1. TlBiSeI2 (space group P21/m): r2SCAN+rVV10 theoretical offset of the lowest direct gap above the band gap Eg in a free-standing single layer 0.00 eV, ionisation energy of a free-standing layer 6.20 eV, work function difference ΔΦ between the two faces of a free-standing layer 0.00 eV, theoretical band gap increase from bulk to freestanding monolayer 0.00 eV, areal magnetization of an isolated monolayer 0 μB per nm²
2. PoTe2 (space group P-3m1): r2SCAN+rVV10 theoretical offset of the lowest direct gap above the band gap Eg in a free-standing single layer 0.13 eV, ionisation energy of a free-standing layer 5.67 eV, work function difference ΔΦ between the two faces of a free-standing layer 0.00 eV, theoretical band gap increase from bulk to freestanding monolayer 0.70 eV, areal magnetization of an isolated monolayer 0 μB per nm²
3. SbAsP2Se6 (space group P1): vdW-DF-cx theoretical offset of the lowest direct gap above the band gap Eg in a free-standing single layer 0.26 eV, ionisation energy of a free-standing layer 5.34 eV, work function difference ΔΦ between the two faces of a free-standing layer 0.17 eV, theoretical band gap increase from bulk to freestanding monolayer 1.30 eV, areal magnetization of an isolated monolayer 0 μB per nm²